Task: estimate the r2SCAN result for Al₂Ru in I4/mmm.
Answer: unit-cell edge length a 3.122 angstrom, length of lattice vector c 8.437 angstrom, D_calc 6.262 g/cm3, mean nearest-neighbour distance 2.584 angstrom and avg. distance from Ru to its 14 NNs 2.779 angstrom
Experiment gives Al2Ru (Fddd) a density of 6.206 g/cm³ (X-ray).

Task: estimate the HSE06 result for the (010) surface of In2CrTeO8 in Cmmm (6.9 Å film).
Answer: net magnetization 0.17 Bohr magnetons per atom

Task: estimate the SevenNet-0 (machine-learned potential) result for Mo₃Nb₂Ta in P4/mmm.
Answer: elastic constant C44 33.19 GPa, VRH Poisson's ratio 0.422, polycrystalline P-wave velocity 5.114 km s⁻¹, transverse wave speed cT in a polycrystalline solid 1.881 km s⁻¹ and θD from elastic constants 247.3 K

Task: estimate the r2SCAN result for a neutral He interstitial in WPt6Zn in P4/mmm (32-atom cell).
Answer: maximum host-atom displacement 0.269 angstrom